Calculated properties

We ran DFT-HSE06 on neutral Vac(C) (site 3 of 5) in Ta3TiVC5 in R3m, No. 160 (40 atoms per supercell, pure elements as reference) (remark: doubtful: it includes the strain energy of another functional's geometry) and found that its defect formation enthalpy ΔH_f is 0.81 eV.

We ran DFT-HSE06 on Ag3Hg2In3Se8 in P-4, No. 81 and found that its hole effective mass (harmonic mean over directions) is 0.180 m0.

We ran HSE12 on the (10-10) surface of MnNi3Zn2 in P-3m1 (10.4 Å film) (remark: doubtful) and found that its electron work function is 3.94 eV.

We ran DFT-PBEsol on ScMo2Al3In in Fmm2, No. 42 and found that its bulk modulus B_0 is 138 GPa.

When IrCu in Fddd, No. 70 is calculated with DFT-r2SCAN, the volume is 13.0 A^3/atom.

We ran mTASK on the (11-20) facet of BaHfP2 in R-3m, No. 166 (d_slab = 7.8 Å) and found that its calculated band gap is 1.15 eV.

We ran DFT-PBEsol on the (110) facet of ScPt2In in P4/mmm, No. 123 (d_slab = 12.1 Å) and found that its electron work function is 4.31 eV.

We ran DFT-HSE06 on the (110) surface of MgCd4O5 in I4/mmm (4.6 Å film) and found that its calculated direct band gap is 2.071 eV.

When neutral W(Ta) (site 1 of 3) in Ta5W3 in P4/mmm, No. 123 (32 atoms per supercell) is calculated with DFT-HSE06, the density of states N(E) averaged over approximately E_F ± 0.4 eV is 0.729 states/eV per atom.

We ran DFT-r2SCAN on the (10-10) facet of YIrBi in P-62m, No. 189 (d_slab = 19.7 Å) and found that its calculated band gap is 0.00 eV.

We ran TM on Li4Sr2AsPH2 in Amm2, No. 38 and found that its formation enthalpy is -0.81 eV per atom.

We ran DFT (LDA) on Ge substituting for Ga (site 1 of 2) in Ga2Al4P3As3 in P3m1 (1 in 8) (remark: doubtful: the moment doesn't fit the electron count, so bands are partly filled on this k-mesh) and found that its net spin magnetisation per cell is 0.544 μ_B and its maximum atom-resolved spin moment is 0.054 μ_B.

When MgLa2SiO6 in I4/m is calculated with LAK, the volume is 11.2 A^3/atom.

When the (101) facet of BaIr2B2 in I4/mmm, No. 139 (d_slab = 11.1 Å) is calculated with DFT-HSE06, the electron work function is 4.34 eV.

When Sn(Si) (site 2 of 2) in Ca2AgSi3 in Fmmm, No. 69 (sublattice concentration 1/12) is calculated with r2SCAN-L (remark: doubtful: it includes the strain energy of another functional's geometry), the energy of substitution is 0.50 eV.

We ran DD-RSH-CAM on neutral V(Hf) (site 1 of 4) in Hf4ZrSSe9 in P3m1, No. 156 (45 atoms per supercell) (remark: doubtful: the moment doesn't fit the electron count, so bands are partly filled on this k-mesh) and found that its calculated widest DOS gap near the Fermi level E_F is 0.232 eV, its calculated HOMO-LUMO gap is 0.000 eV, its net spin magnetisation per cell is 1.5 μ_B and its maximum atom-resolved spin moment is 0.194 μ_B.